Simulation summary

* Rh(c-CCHCHCHCH)(CH2CHCHCH2)* → Rh(CH2CHCHCH2)* + c-CCHCHCHCH* on Rh(111): rev-vdW-DF2 (remark: this method missed its lab check; the top lies below the separated reactants or products) forward activation barrier from the adsorbed reactant 0.92 eV
* Si(111):H with one H per top Si, etch step (*Si)3SiH + F2(g) → (*Si)3SiF + HF(g) (F2 replacing H), 1.15 nm² cell: RPBE//r2SCAN+rVV10 (remark: not checked against measurements) E_rxn, isolated reactants to isolated products -6.25 eV, ΔE from separated reactants to adsorbed products, prior to desorption -6.21 eV, E_des(product) -0.03 eV
* third transition state in the aqueous cleavage of the Si-Si bond of SiF-Si at a corner of a ten-atom cage cut from silicon and capped with H, as on a (111) face (a cluster model of silicon) by HF2⁻, 3 further explicit waters, etchant at 1 mol/L, associative path; at this point: 2 H transfers: B3LYP-D4/C-PCM interatomic distance r(Si-Si) for the bond to the departing group 3.868 Å, modulus of the imaginary frequency ωi 913 cm⁻¹
* am-Ga2O3, Ga atom (bonded to 4 O; to 5 O without the defect; 2.23 Å from the defect) at an O vacancy (charge 0; the missing O was bonded to 3 Ga; nearest metals Ga at 1.5 Å, Ga at 1.7 Å, Ga at 2.2 Å, Ga at 3.3 Å and Ga at 3.5 Å): r2SCAN (remark: not checked against measurements; a learned potential made the glass; with the core hole its sign may differ) Ga 1s binding energy shift in the initial-state approximation, relative to the Ga mean in the pristine film 0.65 eV, initial-state Ga 1s core-level binding energy shift relative to the same atom in the defect-free structure 0.39 eV
* bare molybdenum(110), TaCl5 adsorbed on a full inhibitor layer of (dimethylamino)trimethylsilane (bound by SiMe3(NMe2) → SiC5H14N* + ½ H2; 2.0 per nm²), 1.54 nm² cell, gas at 10 Pa: transition-state theory on r2SCAN+rVV10 (remark: not checked against measurements; with estimated vibrations) log10 of the fractional coverage of physisorbed or chemisorbed intact molecules in equilibrium with the gas at 400 °C, not counting reactions -6.1
* amorphous ternary oxide containing gallium and zinc in a mole ratio of 1 to 2, Zn atom (neighbours O at 1.94, 1.95, 1.98 and 2.04 Å; nearest metal Zn at 2.76 Å; 2.41 Å from the defect) at interstitial H (charge 0; as H on metal; nearest metals Zn at 1.8 Å, Zn at 2.3 Å, Zn at 2.4 Å, Ga at 2.7 Å and Ga at 2.8 Å): LAK on r2SCAN geometries (remark: a learned potential made the glass; the structure isn't a minimum in HSE06; the isotropic part lacks core polarization; this form is never the stable one in HSE06) A_iso(⁶⁷Zn) -10.0 MHz, smallest-magnitude principal component of the zinc-67 hyperfine interaction -8.2 MHz, ⁶⁷Zn hyperfine tensor eigenvalue of second-largest magnitude -10.7 MHz, largest-magnitude principal component of the zinc-67 hyperfine interaction -11.3 MHz
* Be–Nb pair (neutral atoms, isolated), lowest electronic state found, head-on collision, by centre-of-mass energy: scalar-relativistic CCSD(T) (remark: not checked against measurements) internuclear separation at closest approach for E = 1000 eV 0.3513 Å, internuclear separation at closest approach for E = 3000 eV 0.2084 Å
* the aqueous cleavage of the Si-Ge bond of SiF3-GeH3 (a cluster model of SiGe) by F⁻, 3 further explicit waters, etchant at 1 mol/L, associative path: LC-ωPBE-D3(BJ)/SMD//B3LYP-D4 (remark: this method missed its lab check; the change with temperature is unreliable; ωB97M-V's barriers for Ge and SiGe are far above those from measured etch rates) per-bond log10 TST rate (rate in s⁻¹) for 1 M etchant at T = 80 °C 1.5
* α-cristobalite SiO2(101) with 4.9 single silanols per nm², C atom (in C4H8O; bonded to 2 H and 2 C; one of 2 alike) of reacted butanal (turned into C4H9O2 (with OH from the slab, on Si)), coverage 0.61 per nm²: HSE06 ΔSCF on r2SCAN+rVV10 geometries (remark: not checked against measurements; other products may be lower) core-level C 1s binding-energy shift (relative to C bonded to 2 H and 2 C in gaseous butanal, 1.52 and 1.52 Å from its heavy neighbours) -0.74 eV
* Mo–I pair (neutral atoms, isolated), lowest electronic state found: scalar-relativistic r2SCAN HOMO level at 0.35 Å separation -4.34 eV, HOMO level at 0.4 Å separation -3.90 eV, HOMO level at 0.45 Å separation -4.68 eV, HOMO level at 0.5 Å separation -3.63 eV, HOMO level at 0.6 Å separation -4.11 eV, HOMO level at 0.7 Å separation -2.41 eV
* intermediate in the aqueous cleavage of the Si-Br bond of Si(SiH3)3-Br (a cluster model of silicon after a halogen's etch) by H3PO4, 3 further explicit waters, etchant at 1 mol/L, associative path; at this point: adduct: ωB97M-V/SMD//B3LYP-D4 WBI of the Si–Br bond to the leaving group 0.21, IAO-derived charge of the silicon center 0.38 e, IAO partial charge of the leaving bromine atom -0.71 e, WBI(Si–O, new bond) 0.51
* one H sitting in an O vacancy of amorphous Ga-Zn oxide having Ga:Zn = 5:1, mean over 5 sites with 2 Ga + 1 Zn around the site, Fermi level at the conduction band minimum, against ½O2 and ½H2: HSE06 (remark: a learned potential made the glass; not checked against measurements) E_form, charge state +1 3.87 eV, E_form, charge state -1 4.19 eV
* gas-phase WCl5···Zn(C2H5)2 adduct formed prior to ligand exchange to W(C2H5)Cl4 and Zn(C2H5)Cl, doublet: ωB97X-D3(BJ) ΔS with respect to the free reactants at 298 K and 1 bar -170.4 J/(mol K), Hirshfeld charge of the first reactant fragment 0.16 e, total spin population on the atoms of the first reactant 0.99
* reduced-density amorphous InGaZnO4 (ρ = 5.24 g cm⁻³), O atom (bonded to 1 In and 3 Zn at 1.93 to 2.21 Å), defect-free, quenched sample 1: HSE06 on r2SCAN geometries (remark: such values missed their lab check; a learned potential made the glass) ¹⁷O quadrupole coupling C_Q (eQV_zz/h) 2.02 MHz
* CH3CHCHC adsorbed on Al-terminated RuAl(100): RPBE//rev-vdW-DF2 (remark: the same calculation in rev-vdW-DF2 missed its lab check) E_form using CH4 gas and H2 gas as references 5.34 eV
* C8H4O4²⁻ in water, singlet; ligand, in any protonation state: phthalate: ωB97M-V/SMD//B3LYP-D4 with no outer waters IAO partial charge of the most negatively charged donor atom -0.77 e
* NbI5 (P-1): rev-vdW-DF2 (remark: not checked against measurements; has imaginary modes) ΔHf(298 K) from Nb(s) and I2(g, 1 bar), harmonic approximation -0.754 eV atom⁻¹
* Fe–Ni pair (neutral atoms, isolated), lowest electronic state found, classical scattering by the repulsive part of the potential, by centre-of-mass energy: scalar-relativistic MP2 (remark: not checked against measurements; less sure, as one determinant describes the pair poorly; far from CCSD(T), as second order isn't enough) σMT(E = 100 eV) 3.02 Å², σMT(E = 300 eV) 1.92 Å², σMT(E = 1000 eV) 1.05 Å², σMT(E = 3000 eV) 0.559 Å²
* hexagonal La2O3 (P-3m1), point defect Al_La, net spin 1 μB at charge +1 and 0 μB at charge 0: DD-r2SCAN (remark: the host itself traps this carrier about as well) ε(+/0) − Ev 1.25 eV, Ec − ε(+/0) 4.78 eV
* gaseous AlMe2(OEt)⁻, doublet, anion of: ethoxodimethylaluminium: ωB97X-D3(BJ) (remark: the ion is at best metastable) charge on the Al atom from Hirshfeld population analysis (HPA) 0.11 e, Hirshfeld group charge of each methyl ligand -0.35 e, Hirshfeld fragment charge of the ethoxido ligand -0.42 e, integrated spin density on the Al atom (Hirshfeld partitioning) 0.74, Hirshfeld spin on each CH₃ ligand 0.09, net Hirshfeld spin of the OC2H5 fragment 0.07
* Si22C22O33H66 supercell representing low-k OSG (SiCOH) with one terminal methyl per Si, reaction Si-CH3 + NH3 → Si-NH2 + CH4 of one molecule with one Si-CH3 bond, at one 1.84 Å bond picked for a low transition state, with the attacked Si bonded to 3 O and 1 C, and the leaving C to 3 H and 1 Si at angles of 111°, 111° and 112° to the bond: r2SCAN on r2SCAN+rVV10 geometries (remark: not checked against measurements; the glass is a bond-switching model) initial-state energy (molecule next to the bond) referenced to the free gas and the bare glass -0.11 eV
* aqueous cleavage of the Si-O bond of Si(OH)3-OC2H5 (a cluster model of deposited SiO2) by HF2⁻, 3 further explicit waters, etchant at 1 mol/L, associative path: ωB97M-V/SMD//B3LYP-D4 (remark: this method missed its lab check) gas-phase ΔEel part of the activation Gibbs energy at 25 °C -102.7 kJ/mol, continuum solvation contribution to the Gibbs energy of activation at 25 °C 69.4 kJ/mol, ΔZPVE term in ΔG‡ (25 °C) 16.2 kJ/mol, ΔH_therm contribution to ΔG‡(25 °C) -7.4 kJ/mol, −TΔS‡ at 25 °C 71.4 kJ/mol
* W adatom on free-standing monolayer h-BN: HSE06 (remark: not checked against measurements) binding energy of the free neutral atom to the sheet (positive if bound) 0.03 eV
* B19 AuCd (Pmma): r2SCAN + spin-orbit coupling (remark: not checked against measurements) squared Drude plasma frequency (ħω_p)² along a 81.1 eV², (ħω_p,b)² 75.1 eV², squared Drude plasma frequency (ħω_p)² along c 71.9 eV²